Computed values

With r2SCAN, we obtain for ScNi5 (space group F-43m) a modulus of elasticity in shear of 87 GPa and a Young's modulus of elasticity of 224 GPa.
With r2SCAN, we obtain for Cs3HgInTeS3 (space group P21/c) a cell volume per atom of 38.3 Å^3/atom.
Calculations on Na2CoCuAl4Si2 (space group I4/mmm) with r2SCAN (remark: the magnetic order is undecided) yield a maximum atomic magnetic moment μ_max of 0.52 Bohr magnetons, a magnetization of 0.02 T, a modulus of the electron spin polarization P(EF) of 8 % and an energy of the lowest non-ferromagnetic order relative to the ferromagnetic state of 3.6 meV per magnetic atom.
Calculations on Mn2AuInTe2O12 (space group P-1) with r2SCAN+U yield a B0 of 76 GPa.
With r2SCAN, we obtain for Ti8Pb3O4 (space group C2/m) a maximum atomic magnetic moment μ_max of 0.09 Bohr magnetons, a magnetization of 0.04 T and a modulus of the electron spin polarization P(EF) of 8 %.
Calculations on a (111)-oriented LaOs2B2 surface (space group Fddd) with r2SCAN yield a γ_surf of 1.70 J/m².
With G₀W₀@r2SCAN, we obtain for WMoTe4 (space group P-6m2) (start: r²SCAN) a minimum direct band gap Eg (G0W0 on r2SCAN) of 1.26 eV and an energy of the minimum direct gap above Eg in r²SCAN-based G₀W₀ of 0.12 eV.
Calculations on a (011)-oriented Lu12Zr11PO41N surface (space group Cm) with r2SCAN yield a γ_surf of 1.18 J/m².